Crystal & Space group & System & Theory & Remark & Result \\
\hline
SiCl3(O2CH) → SiCl3 + O2CH (gas phase) & - & - & CCSD(T)//ωB97X-D3(BJ) & not checked against measurements & bond dissociation energy (BDE) at 0 K 5.21 eV \\
wurtzite AlN & P63mc & Ca on Al's site, net spin 2 μB at charge +1 and 1 μB at charge 0 & DD-r2SCAN & such values missed their lab check & emission linewidth at 0 K for electron capture by the +1 charge state 0.53 eV \\
ZrO2 (polar orthorhombic Pca2₁) doped with Sc on 6.25% of the cation sublattice and charge-balanced by vacancies on 1.56% of O sites & - & (111) film at +3% biaxial strain, one quasi-random Zr30Sc2O63 cell, single domain, axis 1 the long one and 3 along the polarization as counted from fluorite & PBEsol & not checked against measurements; the polar phase is strongly distorted & stiffness matrix element C11 220 GPa; stiffness matrix element C22 332 GPa; stiffness matrix element C33 347 GPa; stiffness matrix element C23 96 GPa; stiffness matrix element C13 53 GPa; stiffness matrix element C12 68 GPa \\
pair of neutral Be and Bi atoms in vacuum & - & lowest electronic state found, classical scattering by the repulsive part of the potential, by centre-of-mass energy & scalar-relativistic MP2 & not checked against measurements & diffusion cross section at 100 eV 2.81 Å²; diffusion cross section at 300 eV 1.56 Å²; diffusion cross section at 1000 eV 0.715 Å² \\